Simulation summary

With DFT (r2SCAN), we obtain for tetragonal titanium monotelluride (P4/nmm) a formation energy of -0.6 eV per atom.
With DFT (r2SCAN), we obtain for hexagonal Y2Os3Al intermetallic (P63/mmc) a ρ of 11.88 g/cm^3, an atomisation energy per atom of 6.44 eV per atom and a DOS at E_F of 0.84 per eV per atom.
With r²SCAN+rVV10, we obtain for orthorhombic rubidium calcium indium iodide (RbCa2InI6) (Pmn21) a formation energy of -1.5 eV per atom.
Calculations on cubic cobalt orthoborate (I-43m) with r²SCAN+U yield a total magnetic moment per atom of 0.0 μB/atom.